First-principles data

At the DFT-r2SCAN level, Na5PaS5 (space group C2/m) shows a rms displacement at 298 K (S, a) of 0.109 Å, a rms displacement at 298 K (S, b) of 0.110 Å and a rms displacement at 298 K (S, c) of 0.112 Å.
At the r²SCAN+U level, Ga4MnO8 (space group C2/m, #12) shows a rms displacement at 298 K (O, a) of 0.078 Å, a rms displacement at 298 K (O, b) of 0.065 Å and a rms displacement at 298 K (O, c) of 0.078 Å.
At the r²SCAN+U level, Ga4Cr2O9 (space group P-3c1) shows a rms displacement at 298 K (Ga, c) of 0.061 Å, a rms displacement at 298 K (Ga, perpendicular to c) of 0.057 Å, a rms displacement at 298 K (Cr, c) of 0.055 Å, a rms displacement at 298 K (Cr, perpendicular to c) of 0.051 Å, a rms displacement at 298 K (O, c) of 0.067 Å and a rms displacement at 298 K (O, perpendicular to c) of 0.062 Å.
At the r²SCAN+U level, CaNiO7P2 (space group P-1, #2) shows a rms displacement at 298 K (Ca, a) of 0.109 Å, a rms displacement at 298 K (Ca, b) of 0.081 Å, a rms displacement at 298 K (Ca, c) of 0.115 Å, a rms displacement at 298 K (Ni, a) of 0.071 Å, a rms displacement at 298 K (Ni, b) of 0.078 Å and a rms displacement at 298 K (Ni, c) of 0.076 Å.
According to DFT-r2SCAN, GeMgNi (space group Pnma, #62) has a rms displacement at 298 K (Mg, a) of 0.101 Å, a rms displacement at 298 K (Mg, b) of 0.100 Å, a rms displacement at 298 K (Mg, c) of 0.099 Å, a rms displacement at 298 K (Ni, a) of 0.096 Å, a rms displacement at 298 K (Ni, b) of 0.089 Å and a rms displacement at 298 K (Ni, c) of 0.083 Å.
According to r²SCAN+rVV10, C10H6CoN6NaO8 (space group P-1, #2) has a rms displacement at 298 K (Na, a) of 0.151 Å, a rms displacement at 298 K (Na, b) of 0.146 Å, a rms displacement at 298 K (Na, c) of 0.129 Å, a rms displacement at 298 K (Co, a) of 0.118 Å, a rms displacement at 298 K (Co, b) of 0.122 Å and a rms displacement at 298 K (Co, c) of 0.106 Å.
According to DFT-r2SCAN, LiNbO3-type O3PbZn has a rms displacement at 298 K (Pb, c) of 0.073 Å, a rms displacement at 298 K (Pb, perpendicular to c) of 0.062 Å, a rms displacement at 298 K (Zn, c) of 0.097 Å, a rms displacement at 298 K (Zn, perpendicular to c) of 0.079 Å, a rms displacement at 298 K (O, c) of 0.093 Å and a rms displacement at 298 K (O, perpendicular to c) of 0.078 Å.
According to r²SCAN+rVV10, Ag2Ba2Se5Th (space group C2/m, #12) has a rms displacement at 298 K (Th, a) of 0.098 Å, a rms displacement at 298 K (Th, b) of 0.082 Å, a rms displacement at 298 K (Th, c) of 0.099 Å, a rms displacement at 298 K (Se, a) of 0.113 Å, a rms displacement at 298 K (Se, b) of 0.104 Å and a rms displacement at 298 K (Se, c) of 0.118 Å.